Calculated properties

Zn4SeS3 (P-43m) by PBEsol -> highest zone-center phonon frequency of the computed cell 310.2 cm⁻¹, alloy formation enthalpy from the F-43m parent compounds ZnSe and ZnS 7.647 meV atom⁻¹
Nb2Cd3Sb2P2 (Cmm2) by PET-OMAD-S (machine-learned potential) -> highest zone-center phonon frequency of the computed cell 412.5 cm⁻¹
Hg2TeSe (P-4m2) by RPBE -> highest zone-center phonon frequency of the computed cell 136.4 cm⁻¹
Cd3F2BrCl3 (Fmm2) by PBEsol -> highest zone-center phonon frequency of the computed cell 483.6 cm⁻¹
Zr2AsP3S12 (Pm) by r²SCAN -> highest zone-center phonon frequency of the computed cell 633.1 cm⁻¹, alloy formation enthalpy from the P42/m parent compounds ZrP2S6 and ZrAs2S6 0.746 meV atom⁻¹
zinc-blende SnC by PBE -> highest zone-center phonon frequency of the computed cell 614.4 cm⁻¹
CsK2TeH (P4/mmm) by PBEsol -> highest zone-center phonon frequency of the computed cell 890.1 cm⁻¹
CdHg3I2Br6 (Pmm2) by MACE-MPA-0+D3(BJ) (machine-learned potential) -> highest zone-center phonon frequency of the computed cell 175.3 cm⁻¹, alloy formation enthalpy from the Pmm2 parent compounds CdHg3I8 and CdHg3Br8 -4.138 meV atom⁻¹
MoO3 (P4/nmm) by PBEsol -> highest zone-center phonon frequency of the computed cell 986.8 cm⁻¹
In4As3P (P-43m) by PBE -> highest zone-center phonon frequency of the computed cell 280.6 cm⁻¹, alloy formation enthalpy from the F-43m parent compounds InAs and InP 5.515 meV atom⁻¹
Sr2TiSnO6 (Fm-3m) by LDA -> highest zone-center phonon frequency of the computed cell 850.1 cm⁻¹
Ga4SbP3 (P-43m) by r²SCAN -> highest zone-center phonon frequency of the computed cell 341.7 cm⁻¹
Si3C2Sn (Cm) by PET-OMat-S (machine-learned potential) -> highest zone-center phonon frequency of the computed cell 1042 cm⁻¹
YSc2AlN4 (Pmmm) by PBE -> highest zone-center phonon frequency of the computed cell 622.8 cm⁻¹
spinel MgGa2O4 (Fd-3m) by PBEsol -> highest zone-center phonon frequency of the computed cell 678.7 cm⁻¹
TeSeO6 (C2) by PBE+D3(BJ) -> highest zone-center phonon frequency of the computed cell 675.8 cm⁻¹, alloy formation enthalpy from the C2/m parent compounds TeO3 and SeO3 13.53 meV atom⁻¹
Li2BrCl (P4/mmm) by RPBE+D3 -> highest zone-center phonon frequency of the computed cell 241.6 cm⁻¹, alloy formation enthalpy from the Fm-3m parent compounds LiCl and LiBr 14.21 meV atom⁻¹
RbNa3Mg4F12 (Im-3m) by SevenNet-0 (machine-learned potential) -> highest zone-center phonon frequency of the computed cell 474.6 cm⁻¹
Sn3Si5C4 (Pm) by PET-MAD-S 1.6 (machine-learned potential) -> highest zone-center phonon frequency of the computed cell 1171 cm⁻¹
AgAuRe2O8 (I-4) by PBEsol -> highest zone-center phonon frequency of the computed cell 899.4 cm⁻¹
AlBP2 (P-4m2) by r²SCAN -> highest zone-center phonon frequency of the computed cell 672.7 cm⁻¹
ScAl3N4 (Pm-3m) by r²SCAN -> highest zone-center phonon frequency of the computed cell 733.1 cm⁻¹, alloy formation enthalpy from the Fm-3m parent compounds ScN and AlN 192.8 meV atom⁻¹
Zr2HfPbSi2O12 (C2) by SevenNet-0 (machine-learned potential) -> highest zone-center phonon frequency of the computed cell 1013 cm⁻¹
Hg4Te3S (P-43m) by PET-OMat-S+D3(BJ) (machine-learned potential) -> highest zone-center phonon frequency of the computed cell 214.1 cm⁻¹, alloy formation enthalpy from the F-43m parent compounds HgTe and HgS 13.59 meV atom⁻¹
V2Fe2BiAs (P-4m2) by optB88-vdW -> highest zone-center phonon frequency of the computed cell 335.7 cm⁻¹
NaLi3Cl4 (Pm-3m) by PBE+D3(BJ) -> highest zone-center phonon frequency of the computed cell 299.8 cm⁻¹, alloy formation enthalpy from the Fm-3m parent compounds NaCl and LiCl 35.91 meV atom⁻¹
Tl3InS4 (I422) by vdW-DF -> highest zone-center phonon frequency of the computed cell 264.6 cm⁻¹
GaSbSTe2 (Imm2) by PET-OMat-S (machine-learned potential) -> highest zone-center phonon frequency of the computed cell 194.6 cm⁻¹
Sn2SeS (P4/mmm) by PBEsol -> highest zone-center phonon frequency of the computed cell 104.0 cm⁻¹
BaSrCu4O4 (I-4m2) by PBEsol -> highest zone-center phonon frequency of the computed cell 597.7 cm⁻¹, alloy formation enthalpy from the I41/amd parent compounds SrCu2O2 and BaCu2O2 9.002 meV atom⁻¹
cubic Rb2KCrF6 by r²SCAN -> highest zone-center phonon frequency of the computed cell 563.2 cm⁻¹, maximum spin magnetic moment on a single atom 2.845 μ_B
Al2PSb (Pmn21) by PET-OMAD-S+D3(BJ) (machine-learned potential) -> highest zone-center phonon frequency of the computed cell 426.8 cm⁻¹